DFT results

## reaction Ru(CH2CHCH2)2(cod)* → Ru(cyclo[CCH2CH2CHCHCH2CH2CH])(CH2CHCH2)2* + H* on Ru(0001), cod: 1,5-cyclooctadiene
optB88-vdW//rev-vdW-DF2 results
remark: this method puts whole depositions too far uphill
reaction energy with each species adsorbed separately: -1.92 eV

## MoO(OH)I₂* → MoO₂I₂* + H* on Mo(110)
rev-vdW-DF2 results
remark: this method puts whole depositions too far uphill
reaction energy with each species adsorbed separately: -1.07 eV